Calculated properties

B3GaN4 in P3m1; r2SCAN+D4; conduction-band effective mass 1.29 m_0
BeHg3S4 in P-43m; HSE06; harmonic mean of the directional hole effective masses 0.866 m_0
Y2Na2S2TeSe in Amm2; HSE06; E_form -1.79 eV per atom
CdHgZn2Te4 in Cm, +1% uniaxial strain along [100]; PBEsol; lowest zone-centre optic mode frequency (negative when imaginary) 25.22 cm-1